DFT results

When S substituting for N (site 1 of 4) in InAl2N2As in Cm (1 in 12) is calculated with vdW-DF2, the electronic density of states near the Fermi level (within about 0.4 eV) is 0.082 states/eV per atom. When a (001) film of FeRh2Al8 (about 11 Å thick (on the ordered crystal's own axes), with Si for the outermost Al) is calculated with r²SCAN, the electronic density of states near the Fermi level (within about 0.2 eV) is 0.260 states/eV per atom, the spin polarization around the Fermi energy is 15.54 % and the maximum site-projected spin moment is 2.175 μ_B. We ran PBEsol+DMFT on a neutral Ca-site vacancy (V_Ca) (site 5 of 5) in Ca₅MnP₄ in Cm (30-atom supercell) (remark: not the ground state) and found that its max. long-lived d moment (PM state) is 4.563 μ_B and its largest equal-time local magnetic moment of any d shell is 4.618 μ_B. We ran sX-LDA on ordered GaSb₀.₅As₀.₅ in Cmmm and found that its theoretical electronic band gap is 0.43 eV. Experiment gives GaSb0.5As0.5 (alloy, F-43m) a band gap of 0.81 eV. When MgAs₂ in I4₁22 is calculated with HSE03, the theoretical largest energy gap near the Fermi level is 1.339 eV and the theoretical highest occupied to lowest unoccupied eigenvalue gap is 1.339 eV. When a sheet of Zr2TaTe6 in C2/m (1 layer) is calculated with MS1, the workfunction is 4.67 eV. When RaBe₂P₂ in I4/mmm is calculated with PET-MAD-S 1.6 (machine-learned potential), the E_form is -0.77 eV/atom. We ran PET-OMAD-S (machine-learned potential) on C replacing P (C_P) in Zr₄CuP in P4/mcc (1 out of 4) and found that its substitution energy is 2.81 eV.